DFT results

The recoil ejection of O from the surface of rearranged form of bare monoclinic HfO2(001) (kick 25° from the outward normal at a random open azimuth to the O atom, which has 2 O-Hf bonds to the surface and is outermost, 1.06 nm² cell at 0 K) was studied in r2SCAN+rVV10 on r2SCAN geometries (remark: not checked against measurements), where its neutral O removal energy at frozen geometry equals 9.76 eV.